DFT results

MnNiF6 (manganese nickel fluoride) (R-3, no. 148) by MACE-MPA-0 (machine-learned potential) => lowest optical phonon frequency at Γ (imaginary shown as negative) 117.2 1/cm
ZrVSi2O7 (C2, no. 5), (010)-layered antiferromagnetic order by DFT-HSE06 => largest local spin magnetic moment μ_spin 2.663 μB